Calculated properties

| compound | symmetry | system | functional | result |
|---|---|---|---|---|
| cubic Cs2LiTlF6 | Fm-3m | - | r2SCAN | volume 16.8 Å³/atom |
| rhombohedral Rh3In2Sn2 | R-3m | - | r2SCAN | bulk modulus B 135 GPa |
| rhombohedral ordered Hf0.25Ti0.75N | R-3m | double counting: following, bands: pbesol, kelvin: 600 | PBEsol+DMFT at 600 K | magnetic-ion PDOS normalized to the total DOS at the poorer DMFT gap edge (0 when the gap is absent or determined by a wide band) 0.00 % |
| Cs2Te2 | Pbam | - | HSE06 | calculated VBM–CBM gap 1.81 eV |
| chalcopyrite BeSnAs2 | I-42d | wavelength: 589 | HSE06 with independent particles | electronic dielectric constant ε∞ (HSE06, IPA) 10.26 |
| Cd2SnSe4 | Imma | - | r2SCAN+rVV10 | formation enthalpy -0.55 eV atom⁻¹ |
| rhombohedral Zr4MoC5 | R-3m | - | r2SCAN | volume 12.4 Å³/atom |
| rhombohedral Pt3Te2 | R32 | - | r2SCAN+rVV10 | net magnetic moment μ 0.00 μB per atom |